DFT results

Compound	System	Functional	Remark	Result
β-Ga2O3 (C2/m) with Zr on 4.17% of the Ga sites (1.6×10²¹ cm⁻³)	periodic array of neutral dopants, site beside 6 O, at the undoped r2SCAN lattice, site symmetry m, no spin-orbit coupling	LAK on r2SCAN geometries	not checked against measurements	mean energy of the Zr d level in the conduction band (above the valence band edge) 5.37 eV; bottom of the Zr d level in the conduction band (above the valence band edge) 4.95 eV; top of the Zr d level in the conduction band (above the valence band edge) 5.69 eV; filling of the Zr d level in the conduction band 0.0 %; share on Zr of the Zr d level in the conduction band 69 %
low-density a-InGaZnO₄ model with ρ = 5.24 g·cm⁻³	O atom (bonded to 2 In, 1 Ga and 1 Zn; 2.96 Å from the defect) at interstitial H (charge -1; as H on metal; nearest metals Zn at 1.7 Å, Zn at 1.8 Å, Zn at 2.9 Å, In at 3.0 Å and Ga at 3.6 Å)	HSE06 on r2SCAN geometries	such values missed their lab check; a learned potential made the glass; usually not the lowest form at this charge; includes a lasting rearrangement of the glass; the sign means little, as η is near 1	quadrupole coupling C_Q of ¹⁷O -2.30 MHz